Simulation summary

With DFT (r2SCAN), we obtain for an In atom (neighbours O at 2.02, 2.05, 2.23, 2.29, 2.33 and 2.60 Å; nearest metal Ga at 3.24 Å; 2.66 Å from the defect) at interstitial H (charge +1; as a hydroxyl; nearest metals Ga at 2.5 Å, In at 2.7 Å, Zn at 2.7 Å, In at 2.9 Å and Ga at 2.9 Å) in amorphous 1:2:1 indium-gallium-zinc oxide (remark: such values missed their lab check, which had only other elements; a learned potential made the glass) a quadrupole coupling constant C_Q of ¹¹⁵In of -402 MHz and a ηQ of 0.30.

Calculations on bis(cyclopentadienyl)dimethylhafnium adsorbed on a full inhibitor layer of trimethoxy(propyl)silane (bound by Si(nPr)(OMe)3 + H* → SiC5H13O2* + CH4O; 2.5 per nm²) on a-HfO2 with a surface OH coverage of 6.7 per nm² (10 Pa gas pressure, 1.19 nm² cell) with transition-state theory on optB88-vdW//r2SCAN+rVV10 (remark: not checked against measurements; one patch of a glass that a learned potential made; with estimated vibrations) yield a log10 of the fractional coverage of physisorbed or chemisorbed intact molecules in equilibrium with the gas at 250 °C, not counting reactions of -6.2.

With r2SCAN+rVV10//rev-vdW-DF2, we obtain for SiF2 adsorbed on Mo(111) (remark: the same calculation in rev-vdW-DF2 missed its lab check on binding energies) a ΔG_ads (harmonic approximation, 200 °C, 10 Pa) of -2.33 eV, a ΔG_ads (harmonic approximation, 300 °C, 10 Pa) of -2.07 eV and a ΔG_ads (harmonic approximation, 400 °C, 10 Pa) of -1.81 eV.

With PBE0-D3(BJ)//ωB97X-D3(BJ), we obtain for gaseous OsOCl (name: chlorooxoosmium) an electronic energy of the quartet relative to the doublet of 0.27 eV.

Calculations on the initially bare GaN(10-10) surface at HCl coverage of 9.1 nm⁻² (0.99 nm² supercell) with r2SCAN+rVV10 (remark: a rebuilt layer, which a real surface needn't reach) yield an initial mean Bader charge on lifted surface Ga with 4 bonds to added Cl of 1.55 e and a mean net Bader charge after modification, lifted surface Ga atoms bonded to 4 added Cl atoms of 1.64 e.

With r2SCAN+rVV10, we obtain for a slab model of the orthorhombic Pca21 ZrO2 (101) surface (free-standing, 12 cation layers) (polar along c, both faces bare and identified by their as-cleaved polarity) (remark: not checked against measurements; the film left that phase as it relaxed, and what it became depends on the search) a mean bond distance from O to its 2 nearest-neighbor cations at the surface the polarization points away from of 2.03 Å, a mean Bader charge qB of oxygen with 2 cation neighbours at the negatively polarised face of -1.26 e, a mean bond distance from O to its 3 nearest-neighbor cations at the surface the polarization points away from of 2.12 Å and a mean Bader charge qB of oxygen with 3 cation neighbours at the negatively polarised face of -1.32 e.

With r2SCAN+rVV10, we obtain for SiMe3(OMe) adsorbed on bare Ru(0001) (molecular adsorption, coverage 0.99 nm⁻²) an adsorption-induced deformation energy of the surface of 0.07 eV, a distortion energy of the adsorbate, E_dist,ads of 0.13 eV, an interaction energy of the strained adsorbate and surface in the distortion/interaction analysis of -1.24 eV and an E_ads,nl (nonlocal dispersion part of the adsorption energy) of -0.62 eV.

With r2SCAN on r2SCAN+rVV10 geometries, we obtain for a Cl atom (in Cl3Hf; bonded to Hf, and to Zn of the surface; one of 2 alike) of the adsorbed product of the step HfCl4 → HfCl3* + Cl* on pristine (10-10)-oriented slab of wurtzite-phase ZnO (adsorbed at a surface density of 0.75 × 10¹⁴ per cm²) (remark: the product may have lower forms) a ground-state partial charge on Cl from Bader analysis of -0.64 e, a final-state Bader charge of Cl, including the core-hole charge of 0.06 e and a core-hole-induced increase in the adsorbate's Bader electron count (overestimates CT) of 0.27.